Simulation summary

r2SCAN gives MnP-type nickel monosilicide in Pnma a square root of the Fermi-surface average of v_F² of 7.44 10⁵ m/s, a plasma frequency for light polarized along a of 5.71 eV, an ωp,b of 5.49 eV and a plasma frequency along the c axis of 5.06 eV.
r2SCAN gives Rh2MnGa in Fm-3m a square root of the Fermi-surface average of v_F² of 4.77 10⁵ m/s, a plasma frequency for light polarized along a of 3.60 eV, an ωp,b of 3.60 eV and a plasma frequency along the c axis of 3.60 eV.
r2SCAN predicts that FeGa2Al6 in I4/mmm has a square root of the Fermi-surface average of v_F² of 7.84 10⁵ m/s, a plasma frequency for light polarized along a of 7.11 eV, an ωp,b of 7.11 eV and a plasma frequency along the c axis of 3.84 eV.
r2SCAN predicts that beta-MnNi has a square root of the Fermi-surface average of v_F² of 6.19 10⁵ m/s, a plasma frequency for light polarized along a of 6.34 eV, an ωp,b of 6.34 eV and a plasma frequency along the c axis of 6.34 eV.
r2SCAN gives TiRh3 in Pm-3m a square root of the Fermi-surface average of v_F² of 4.92 10⁵ m/s, a plasma frequency for light polarized along a of 6.09 eV, an ωp,b of 6.09 eV and a plasma frequency along the c axis of 6.09 eV.
r2SCAN predicts that r-TiAl2 has a square root of the Fermi-surface average of v_F² of 4.65 10⁵ m/s, a plasma frequency for light polarized along a of 3.66 eV, an ωp,b of 3.66 eV and a plasma frequency along the c axis of 2.70 eV.
r2SCAN predicts that ScFeAl in Amm2 has a square root of the Fermi-surface average of v_F² of 3.06 10⁵ m/s, a plasma frequency for light polarized along a of 2.08 eV, an ωp,b of 2.58 eV and a plasma frequency along the c axis of 2.41 eV.
r2SCAN gives Co2Ni4Cu in R-3m a square root of the Fermi-surface average of v_F² of 4.66 10⁵ m/s, a plasma frequency for light polarized along a of 7.51 eV, an ωp,b of 7.51 eV and a plasma frequency along the c axis of 5.54 eV.
r2SCAN gives UPd2Al3 in P6/mmm a square root of the Fermi-surface average of v_F² of 5.88 10⁵ m/s, a plasma frequency for light polarized along a of 3.42 eV, an ωp,b of 3.42 eV and a plasma frequency along the c axis of 4.52 eV.
r2SCAN predicts that Lu2CoAl3 in P63/mmc has a square root of the Fermi-surface average of v_F² of 3.07 10⁵ m/s, a plasma frequency for light polarized along a of 2.43 eV, an ωp,b of 2.43 eV and a plasma frequency along the c axis of 2.36 eV.
r2SCAN predicts that MnAl3 in I4/mmm has a square root of the Fermi-surface average of v_F² of 4.72 10⁵ m/s, a plasma frequency for light polarized along a of 4.26 eV, an ωp,b of 4.26 eV and a plasma frequency along the c axis of 3.40 eV.
r2SCAN gives MgHf2Al5 in Pbam a square root of the Fermi-surface average of v_F² of 7.24 10⁵ m/s, a plasma frequency for light polarized along a of 5.29 eV, an ωp,b of 4.79 eV and a plasma frequency along the c axis of 5.01 eV.
r2SCAN gives YFe3Al2 in Cmmm a square root of the Fermi-surface average of v_F² of 4.98 10⁵ m/s, a plasma frequency for light polarized along a of 4.46 eV, an ωp,b of 4.08 eV and a plasma frequency along the c axis of 4.73 eV.
r2SCAN gives U2Co3Si in P63/mmc a square root of the Fermi-surface average of v_F² of 2.41 10⁵ m/s, a plasma frequency for light polarized along a of 2.25 eV, an ωp,b of 2.25 eV and a plasma frequency along the c axis of 3.94 eV.
r2SCAN predicts that ZrWSi in Pnma has a square root of the Fermi-surface average of v_F² of 4.15 10⁵ m/s, a plasma frequency for light polarized along a of 3.59 eV, an ωp,b of 2.70 eV and a plasma frequency along the c axis of 3.12 eV.